Calculated properties

bare Cu(110), ordered monolayer of the carboxylic acid C13H26O2 (R-COOH → RCOO* + ½ H2, R = dodecyl), 5.58 molecules per nm², 1 per cell by rev-vdW-DF2 (remark: this kind of calculation missed its lab check; such changes were mostly too negative; a thicker slab binds a little more weakly) -> change in work function on coating -0.12 eV
TiSi2 (space group #70), F randomly substituted for Si, 18% of Si sites, equivalent to 11.9 per 100 total lattice sites, no thermal vibrations, isotropic average by LDA + Kubo-Greenwood on PBEsol geometries (remark: the lattice partly rebuilt itself on relaxing) -> residual resistivity 182 μΩ cm, residual resistivity per defect concentration 15 μΩ cm per % of sites
Mg-substituted AlAs (F-43m, 1.56% Mg occupancy on the Al site, 3.4×10²⁰ cm⁻³), neutral dopants in a periodic supercell, undoped r2SCAN lattice parameters, without SOC by r²SCAN (remark: the same calculation in HSE06 missed its lab check) -> optical effective mass (undoped host with as many holes in rigid bands) 0.539 m_e, unscreened plasma energy (undoped host with as many holes in rigid bands) 0.935 eV
ZrO2 (space group #14), tensile loading ∥ [010], lateral and shear stresses relaxed, baddeleyite structure, a < b < c, monoclinic angle β = 99° by r²SCAN -> distance between the Zr-O neighbours that the load stretches most (at 0% tensile strain) 2.266 Å, distance between the Zr-O neighbours that the load stretches most (at 1% tensile strain) 2.270 Å, distance between the Zr-O neighbours that the load stretches most (at 2.5% tensile strain) 2.280 Å, distance between the Zr-O neighbours that the load stretches most (at 5% tensile strain) 2.311 Å, distance between the Zr-O neighbours that the load stretches most (at 7.5% tensile strain) 2.358 Å, distance between the Zr-O neighbours that the load stretches most (at 8.8% tensile strain) 2.401 Å
bixbyite In2O3, molybdenum-oxygen pair (Mo_In–O_i), charge 0, spin 1/2, on the In site with 6 O at a mean 2.19 Å, about C1 symmetry, nucleus: In with 6 O at 2.13 to 2.31 Å, 3.31 Å from the atom with the most spin by HSE06 (remark: the isotropic part lacks core polarization) -> isotropic ¹¹⁵In hyperfine coupling a 199 MHz, axial ¹¹⁵In hyperfine coupling b (A∥ = a + 2b) 4.77 MHz
alpha-Al2O3 (space group R-3c), Ga on Al's site next to Mg on Al's site, charge 0, spin 1/2, about C1 symmetry, nucleus: O with 3 Al at 1.86 to 1.95 Å and 1 Ga at 2.08 Å, 2.54 Å from the atom with the most spin by HSE06 -> isotropic ¹⁷O hyperfine coupling a -7.06 MHz, axial ¹⁷O hyperfine coupling b (A∥ = a + 2b) -9.13 MHz, quadrupole coupling eQVzz/h of ¹⁷O 2.61 MHz, field-gradient asymmetry η 0.54, net spin on the atom (in its Voronoi cell) 0.050 electrons, net s spin on the atom (in its PAW sphere) 0.001 electrons
splitting of Zn(C2H5)2* into co-products Zn(C2H5)* and C2H5* on the (111) face of platinum by rev-vdW-DF2 (remark: it probably has a faster way to split; the saddle is mainly another motion than the bond's breaking) -> Zn-C distance in the transition state (breaking bond) 2.12 Å, magnitude of the transition state's imaginary frequency (rigid slab) 49 cm-1, net Bader charge on the adsorbate in the transition state 0.49 e, zero-point correction to the forward barrier -0.01 eV
extra Ag atom in OSG (SiCOH) with a CH3:Si ratio of 1:3, EF halfway between the valence and conduction band edges by r²SCAN (remark: not checked against measurements; the glass is a bond-switching model) -> most stable charge state 1 e
sixth intermediate in the aqueous cleavage of the Si-N bond of Si(NH2)F2-N(SiH3)2 (a cluster model of silicon nitride) by water (helped by NH3), 3 further explicit waters, etchant at 1 mol/L, associative path; at this point: adduct by ωB97M-V/SMD//B3LYP-D4 -> Si-N Wiberg bond order (bond to the leaving group) 0.43, intrinsic atomic orbital charge on the central Si 1.86 e, intrinsic atomic orbital charge on the leaving N -1.10 e
bimolecular gas-phase abstraction step F + Si(OCH3)4 → Si(OCH2)(OCH3)3 + HF by r2SCAN-D4 on a saddle from the learned potential OrbMol-v2 (remark: not checked against measurements; DFT didn't confirm this saddle) -> transition-state electronic energy relative to the separated reactants (doublet path) -23.9 kJ/mol
parallel bilayer GaSe sliding from the AbbA BccB to the AbbA CaaC configuration, under -4% biaxial strain, stacking listed bottom to top, anions in uppercase by HSE06-D3(BJ) on r2SCAN+rVV10 geometries (remark: not checked against measurements) -> change in the electrostatic potential step (vacuum above minus below) 28.4 mV, switchable 2D polarization (half the magnitude of the change in the vertical dipole per area) 0.126 pC/m
initially bare Si(100), with buckled dimers (p(2×2)), after adding 13.5 F per nm², one impact of a neutral 25 eV Kr atom, incident along the normal, on a line that passes 0.72 Å from F 1.0 Å above the top and 1.81 Å from Si 0.2 Å below the top, slab at 0 K by r2SCAN molecular dynamics (remark: not checked against measurements; one trajectory, not a mean) -> exit angle of the reflected Kr (from the normal) 37 degrees, scattering angle of the reflected Kr (from its incident direction) 143 degrees